Calculated properties

amorphous InGaZnO4 of low density (4.75 g/cm³), O atom (of a hydroxyl; neighbours Ga at 2.05 Å (which has 5 O), Zn at 2.15 Å (4 O), In at 2.33 Å (5 O); H at 0.972 Å; 0.97 Å from the defect) at interstitial H (charge +1; as a hydroxyl; nearest metals Ga at 2.4 Å, Zn at 2.6 Å, In at 2.7 Å, Ga at 3.2 Å and Zn at 3.3 Å), 1 eV broadening, energy scale calibrated to ZnO's measured peak by r2SCAN with half a core hole (remark: not checked against measurements; a learned potential made the glass; includes a lasting rearrangement of the glass) -> O K-edge absorption cross section at the 1st of 3 peaks 1.59 Mb, oxygen K-edge photoabsorption cross section at peak 2 of 3 1.31 Mb, absolute height of the 3rd of 3 oxygen K-edge absorption peaks 0.58 Mb
amorphous indium gallium zinc oxide with an atomic ratio of In:Ga:Zn = 3:1:2, O atom (neighbours Ga at 1.89 Å (which has 4 O), Zn at 1.95 Å (4 O), Ga at 1.95 Å (5 O); 2.87 Å from the defect) at an O vacancy (charge +2; the missing O was bonded to 1 In, 1 Ga and 2 Zn; nearest metals Zn at 2.6 Å, Zn at 2.9 Å, Ga at 3.1 Å, In at 3.1 Å and In at 3.4 Å), 1 eV broadening, energies calibrated against the measured ZnO peak by LAK with a full core hole on r2SCAN geometries (remark: not checked against measurements; a learned potential made the glass; includes a lasting rearrangement of the glass) -> O K-edge absorption cross section at the 1st of 3 peaks 1.24 Mb, oxygen K-edge photoabsorption cross section at peak 2 of 3 0.79 Mb, absolute height of the 3rd of 3 oxygen K-edge absorption peaks 0.42 Mb